Computed values

[ωB97M-V//ωB97X-D3(BJ)] the gas-phase dissociative electron attachment e⁻ + BBr3(SMe2) → BBr2(SMe2)⁻ (as loosely held pieces) + Br (remark: not checked against measurements; a ground state's spin is unsure): thermochemical threshold Eth(0 K) = 3.07 eV